According to r2SCAN meta-GGA, decohesion at a (111) layer of ruthenium atoms substituting for iridium in iridium (Fm-3m, #225) (ruthenium sheet concentration 3.91/nm², equivalent to 1 in every 4 primitive planar cells, neutral supercell, split at an interlayer distance of 2.22 Å) (remark: not checked against measurements; may be of another magnetic state) has a change in the rigid work of separation per Ru atom (from the pure crystal's) of 0.32 eV, a peak traction (in rigid separation) of 43.6 GPa and a relative change in the peak traction (from the pure crystal's) of 2.7 %.